Simulation summary

compound; symmetry; case; theory; remark; result
C3H6Cl6Si3; P-1, #2; under an applied pressure of 2 GPa; HSE06+D3(BJ); without LO-TO splitting; highest Γ-point phonon frequency 3161 cm-1
Nb2VSi2C5; P3m1, #156; -; LDA; doubtful: it includes the strain energy of another functional's geometry; formation energy from the elements 0.14 eV per atom